Calculated properties

[r²SCAN] amorphous In-Ga oxide (In:Ga = 1:1), Ga atom (bonded to 4 O; 2.85 Å from the defect) at an O vacancy (charge +2; the missing O was bonded to 1 In and 2 Ga; nearest metals Ga at 1.8 Å, In at 2.3 Å, Ga at 2.7 Å, Ga at 2.8 Å and In at 3.2 Å) (remark: not checked against measurements; a learned potential made the glass; includes a lasting rearrangement of the glass; without the cell's charged background, about 0.2 eV higher per unit of positive charge; with the core hole its sign may differ): initial-state chemical shift of the Ga 1s binding energy from its mean in the defect-free film = -0.13 eV, Ga 1s binding energy shift in the initial-state approximation, relative to the same atom without the defect = -0.03 eV
[r²SCAN] amorphous In-Ga-Zn-O (In:Ga:Zn = 2:3:1), Ga atom (with a share of the trapped electrons; neighbours O at 1.89, 1.90 and 1.93 Å; nearest metal In at 2.60 Å; 2.55 Å from the defect) at interstitial H (charge -1; as a hydroxyl; nearest metals Ga at 2.5 Å, In at 2.5 Å, Ga at 2.6 Å, Ga at 3.0 Å and Ga at 3.0 Å) (remark: not checked against measurements; a learned potential made the glass; it may ionize in a larger cell; metals trap two of the electrons, and in HSE06 such forms are almost never as stable as charge +1; without the cell's charged background, about 0.2 eV higher per unit of positive charge; with the core hole its sign may differ): initial-state chemical shift of the Ga 1s binding energy from its mean in the defect-free film = -0.06 eV, Ga 1s binding energy shift in the initial-state approximation, relative to the same atom without the defect = -0.04 eV
[r²SCAN] amorphous In-Ga-Zn-O (In:Ga:Zn = 1:4:1), Ga atom (bonded to 4 O; 3.41 Å from the defect) at an O vacancy (charge 0; the missing O was bonded to 1 In and 2 Ga; nearest metals Ga at 1.3 Å, Ga at 1.7 Å, In at 2.5 Å, Ga at 3.1 Å and Ga at 3.4 Å) (remark: not checked against measurements; a learned potential made the glass; with the core hole its sign may differ): initial-state chemical shift of the Ga 1s binding energy from its mean in the defect-free film = -0.38 eV, Ga 1s binding energy shift in the initial-state approximation, relative to the same atom without the defect = -0.07 eV
[r²SCAN] amorphous In-Ga-Zn-O (In:Ga:Zn = 1:3:6), Ga atom (bonded to 4 O; 3.59 Å from the defect) at an O vacancy holding one H (charge +1; as H on metal; the missing O was bonded to 1 Ga and 3 Zn; nearest metals Zn at 1.7 Å, Zn at 1.9 Å, Zn at 2.2 Å, Ga at 2.9 Å and Zn at 2.9 Å) (remark: not checked against measurements; a learned potential made the glass; without the cell's charged background, about 0.2 eV higher per unit of positive charge; with the core hole its sign may differ): initial-state chemical shift of the Ga 1s binding energy from its mean in the defect-free film = -0.23 eV, Ga 1s binding energy shift in the initial-state approximation, relative to the same atom without the defect = 0.07 eV
[r²SCAN] amorphous InGaO_x (In/Ga = 3/1), Ga atom (with a share of the trapped electrons; neighbours O at 1.85, 1.87 and 1.97 Å; nearest metal Ga at 2.97 Å; 1.62 Å from the defect) at an O vacancy (charge 0; the missing O was bonded to 2 In and 1 Ga; nearest metals Ga at 1.6 Å, In at 2.0 Å, In at 2.2 Å, Ga at 3.0 Å and In at 3.5 Å) (remark: not checked against measurements; a learned potential made the glass; with the core hole its sign may differ): initial-state chemical shift of the Ga 1s binding energy from its mean in the defect-free film = 0.17 eV, Ga 1s binding energy shift in the initial-state approximation, relative to the same atom without the defect = 0.28 eV
[r²SCAN] a-InGaZnO4 (cooling rate 3 K/ps), Ga atom (bonded to 4 O; 3.58 Å from the defect) at an O vacancy (charge +2; the missing O was bonded to 1 In, 1 Ga and 2 Zn; nearest metals Zn at 2.1 Å, In at 2.2 Å, Zn at 2.3 Å, Ga at 2.6 Å and Ga at 3.6 Å) (remark: not checked against measurements; a learned potential made the glass; includes a lasting rearrangement of the glass; without the cell's charged background, about 0.2 eV higher per unit of positive charge; with the core hole its sign may differ): initial-state chemical shift of the Ga 1s binding energy from its mean in the defect-free film = 0.40 eV, Ga 1s binding energy shift in the initial-state approximation, relative to the same atom without the defect = 0.17 eV
[r²SCAN] amorphous In-Ga-Zn oxide (In:Ga:Zn = 1:1:4), Ga atom (bonded to 4 O; 3.31 Å from the defect) at an O vacancy (charge 0; the missing O was bonded to 1 In, 1 Ga and 1 Zn; nearest metals Ga at 1.4 Å, Zn at 1.5 Å, In at 2.8 Å, Ga at 3.3 Å and Zn at 3.5 Å) (remark: not checked against measurements; a learned potential made the glass; with the core hole its sign may differ): initial-state chemical shift of the Ga 1s binding energy from its mean in the defect-free film = -0.05 eV, Ga 1s binding energy shift in the initial-state approximation, relative to the same atom without the defect = -0.03 eV
[r²SCAN] amorphous InGaO_x (In/Ga = 1/5), Ga atom (neighbours O at 1.91, 1.92, 2.02, 2.09 and 2.25 Å; H at 1.66 Å; nearest metal Ga at 3.02 Å; 1.66 Å from the defect) at interstitial H (charge -1; as H on metal; nearest metals Ga at 1.7 Å, In at 2.3 Å, Ga at 2.5 Å, In at 2.8 Å and In at 3.1 Å) (remark: not checked against measurements; a learned potential made the glass; usually not the lowest form at this charge; without the cell's charged background, about 0.2 eV higher per unit of positive charge; with the core hole its sign may differ): initial-state chemical shift of the Ga 1s binding energy from its mean in the defect-free film = -0.32 eV, Ga 1s binding energy shift in the initial-state approximation, relative to the same atom without the defect = -0.46 eV
[r²SCAN] amorphous In-Ga-Zn-O (In:Ga:Zn = 4:2:3), Ga atom (bonded to 4 O; 3.96 Å from the defect) at interstitial H (charge -1; as a hydroxyl; nearest metals Zn at 2.3 Å, Zn at 2.3 Å, Zn at 2.5 Å, In at 2.7 Å and In at 3.1 Å) (remark: not checked against measurements; a learned potential made the glass; it may ionize in a larger cell; metals trap two of the electrons, and in HSE06 such forms are almost never as stable as charge +1; without the cell's charged background, about 0.2 eV higher per unit of positive charge; with the core hole its sign may differ): initial-state chemical shift of the Ga 1s binding energy from its mean in the defect-free film = -0.02 eV, Ga 1s binding energy shift in the initial-state approximation, relative to the same atom without the defect = -0.02 eV
[r²SCAN] amorphous In-Ga-Zn oxide (In:Ga:Zn = 1:3:2), Ga atom (bonded to 5 O; 3.12 Å from the defect) at interstitial H (charge +1; as a hydroxyl; nearest metals Zn at 2.4 Å, In at 2.5 Å, In at 2.8 Å, Ga at 2.9 Å and Zn at 2.9 Å) (remark: not checked against measurements; a learned potential made the glass; without the cell's charged background, about 0.2 eV higher per unit of positive charge; with the core hole its sign may differ): initial-state chemical shift of the Ga 1s binding energy from its mean in the defect-free film = -0.06 eV, Ga 1s binding energy shift in the initial-state approximation, relative to the same atom without the defect = 0.01 eV
[r²SCAN] amorphous In-Ga-Zn oxide (In:Ga:Zn = 1:2:1), Ga atom (with a share of the trapped electrons; neighbours O at 1.92, 1.93 and 1.96 Å; nearest metal Ga at 2.58 Å; 1.51 Å from the defect) at an O vacancy (charge 0; the missing O was bonded to 2 Ga and 1 Zn; nearest metals Ga at 1.5 Å, Ga at 1.6 Å, Zn at 2.1 Å, Zn at 3.4 Å and Ga at 3.5 Å) (remark: not checked against measurements; a learned potential made the glass; with the core hole its sign may differ): initial-state chemical shift of the Ga 1s binding energy from its mean in the defect-free film = 0.46 eV, Ga 1s binding energy shift in the initial-state approximation, relative to the same atom without the defect = 0.28 eV
[r²SCAN] a-Ga2O3, Ga atom (bonded to 4 O; to 5 O without the defect; 2.25 Å from the defect) at an O vacancy (charge 0; the missing O was bonded to 3 Ga; nearest metals Ga at 1.5 Å, Ga at 1.6 Å, Ga at 2.2 Å, Ga at 3.4 Å and Ga at 3.5 Å) (remark: not checked against measurements; a learned potential made the glass; with the core hole its sign may differ): initial-state chemical shift of the Ga 1s binding energy from its mean in the defect-free film = 0.09 eV, Ga 1s binding energy shift in the initial-state approximation, relative to the same atom without the defect = 0.17 eV
[r²SCAN] amorphous Ga-Zn oxide (Ga:Zn = 2:1), Ga atom (with a share of the trapped electrons; neighbours O at 1.87, 1.89 and 1.97 Å; nearest metal Ga at 2.38 Å; 3.97 Å from the defect) at interstitial H (charge -1; as a hydroxyl; nearest metals Ga at 2.4 Å, Ga at 2.4 Å, Ga at 2.5 Å, Ga at 2.5 Å and Ga at 2.6 Å) (remark: not checked against measurements; a learned potential made the glass; metals trap two of the electrons, and in HSE06 such forms are almost never as stable as charge +1; without the cell's charged background, about 0.2 eV higher per unit of positive charge; with the core hole its sign may differ): initial-state chemical shift of the Ga 1s binding energy from its mean in the defect-free film = 0.01 eV, Ga 1s binding energy shift in the initial-state approximation, relative to the same atom without the defect = -0.06 eV
[r²SCAN] amorphous GaZnO_x (Ga/Zn = 5/1), Ga atom (neighbours O at 1.84, 1.86, 1.99, 2.01 and 2.11 Å; nearest metal Ga at 2.83 Å; 3.4 Å from the defect) at interstitial H (charge +1; as a hydroxyl; nearest metals Ga at 2.4 Å, Ga at 2.6 Å, Ga at 2.6 Å, Ga at 2.8 Å and Ga at 3.4 Å) (remark: not checked against measurements; a learned potential made the glass; includes a lasting rearrangement of the glass; without the cell's charged background, about 0.2 eV higher per unit of positive charge; with the core hole its sign may differ): initial-state chemical shift of the Ga 1s binding energy from its mean in the defect-free film = 0.06 eV, Ga 1s binding energy shift in the initial-state approximation, relative to the same atom without the defect = 0.30 eV
[r²SCAN] amorphous In-Ga-Zn-O (In:Ga:Zn = 2:1:1), Ga atom (bonded to 5 O; 3.94 Å from the defect) at an O vacancy (charge 0; the missing O was bonded to 3 In and 1 Zn; nearest metals Zn at 1.8 Å, In at 1.9 Å, In at 2.1 Å, In at 2.2 Å and In at 3.6 Å) (remark: not checked against measurements; a learned potential made the glass; includes a lasting rearrangement of the glass; with the core hole its sign may differ): initial-state chemical shift of the Ga 1s binding energy from its mean in the defect-free film = 0.07 eV, Ga 1s binding energy shift in the initial-state approximation, relative to the same atom without the defect = -0.15 eV
[r²SCAN] amorphous GaZnO_x (Ga/Zn = 1/2), Ga atom (bonded to 4 O; 3.57 Å from the defect) at an O vacancy (charge 0; the missing O was bonded to 2 Ga and 2 Zn; nearest metals Ga at 1.6 Å, Ga at 1.7 Å, Zn at 2.6 Å, Zn at 2.8 Å and Zn at 3.3 Å) (remark: not checked against measurements; a learned potential made the glass; includes a lasting rearrangement of the glass; with the core hole its sign may differ): initial-state chemical shift of the Ga 1s binding energy from its mean in the defect-free film = 0.25 eV, Ga 1s binding energy shift in the initial-state approximation, relative to the same atom without the defect = 0.19 eV
[r²SCAN] amorphous InGaO_x (In/Ga = 2/1), Ga atom (bonded to 4 O; 3.28 Å from the defect) at an O vacancy holding two H (charge +2; as one H on metal and a hydroxyl; the missing O was bonded to 3 In and 1 Ga; nearest metals In at 2.1 Å, Ga at 2.1 Å, In at 2.4 Å, In at 2.6 Å and In at 3.3 Å) (remark: not checked against measurements; a learned potential made the glass; without the cell's charged background, about 0.2 eV higher per unit of positive charge; with the core hole its sign may differ): initial-state chemical shift of the Ga 1s binding energy from its mean in the defect-free film = 0.16 eV, Ga 1s binding energy shift in the initial-state approximation, relative to the same atom without the defect = 0.05 eV
[r²SCAN] amorphous In-Ga-Zn-O (In:Ga:Zn = 2:1:3), Ga atom (bonded to 5 O; to 4 O without the defect; 3.12 Å from the defect) at an O vacancy holding one H (charge +1; as H on metal; the missing O was bonded to 1 In and 2 Zn; nearest metals Zn at 2.0 Å, Zn at 2.2 Å, In at 2.5 Å, Zn at 3.0 Å and In at 3.1 Å) (remark: not checked against measurements; a learned potential made the glass; without the cell's charged background, about 0.2 eV higher per unit of positive charge; with the core hole its sign may differ): initial-state chemical shift of the Ga 1s binding energy from its mean in the defect-free film = -0.38 eV, Ga 1s binding energy shift in the initial-state approximation, relative to the same atom without the defect = -0.20 eV
[r²SCAN] amorphous In-Ga-Zn-O (In:Ga:Zn = 3:1:2), Ga atom (bonded to 4 O; 2.88 Å from the defect) at interstitial H (charge +1; as a hydroxyl; nearest metals Zn at 2.3 Å, Ga at 2.4 Å, Zn at 2.7 Å, In at 2.8 Å and Ga at 2.9 Å) (remark: not checked against measurements; a learned potential made the glass; without the cell's charged background, about 0.2 eV higher per unit of positive charge; with the core hole its sign may differ): initial-state chemical shift of the Ga 1s binding energy from its mean in the defect-free film = 0.22 eV, Ga 1s binding energy shift in the initial-state approximation, relative to the same atom without the defect = 0.09 eV
[r²SCAN] amorphous In-Ga-Zn oxide (In:Ga:Zn = 3:1:1), Ga atom (bonded to 5 O; 3.70 Å from the defect) at interstitial H (charge -1; as H on metal; nearest metals Zn at 1.7 Å, In at 1.9 Å, In at 3.0 Å, In at 3.3 Å and Ga at 3.4 Å) (remark: not checked against measurements; a learned potential made the glass; usually not the lowest form at this charge; without the cell's charged background, about 0.2 eV higher per unit of positive charge; with the core hole its sign may differ): initial-state chemical shift of the Ga 1s binding energy from its mean in the defect-free film = 0.23 eV, Ga 1s binding energy shift in the initial-state approximation, relative to the same atom without the defect = 0.11 eV